| Crystal | Case | Theory | Remark | ⁶⁷Zn C_Q [MHz] |
|---|---|---|---|---|
| amorphous InGaZnO4 of low density (5.24 g/cm³) | Zn atom (bonded to 4 O; 3.97 Å from the defect) at an O vacancy (charge 0; the missing O was bonded to 2 In and 1 Ga; nearest metals In at 1.7 Å, In at 1.8 Å, Ga at 2.2 Å, Ga at 2.9 Å and In at 3.4 Å) | HSE06 on r2SCAN geometries | such values missed their lab check; a learned potential made the glass | 31.3 |
| amorphous In-Ga-Zn-O (In:Ga:Zn = 2:1:1) | Zn atom (bonded to 4 O; 3.92 Å from the defect) at an O vacancy (charge +2; the missing O was bonded to 4 In; nearest metals In at 2.1 Å, In at 2.2 Å, In at 2.6 Å, In at 2.9 Å and In at 3.5 Å) | LAK on r2SCAN geometries | such values missed their lab check; a learned potential made the glass | 20.5 |
| amorphous In-Zn-O with In:Zn = 1:3 | Zn atom (bonded to 4 O; 3.08 Å from the defect) at an O vacancy holding two H (charge 0; as two H on metals; the missing O was bonded to 2 In and 2 Zn; nearest metals Zn at 1.9 Å, Zn at 2.3 Å, In at 2.4 Å, In at 2.6 Å and Zn at 2.7 Å) | LAK on r2SCAN geometries | such values missed their lab check; a learned potential made the glass; includes a lasting rearrangement of the glass | -26.4 |
| amorphous In-Ga-Zn-O (In:Ga:Zn = 1:1:4) | Zn atom (bonded to 4 O; to 5 O without the defect; 2.39 Å from the defect) at an O vacancy (charge +2; the missing O was bonded to 1 Ga and 3 Zn; nearest metals Zn at 2.2 Å, Zn at 2.4 Å, Ga at 2.4 Å, Zn at 2.6 Å and Ga at 3.1 Å) | LAK on r2SCAN geometries | such values missed their lab check; a learned potential made the glass | 34.8 |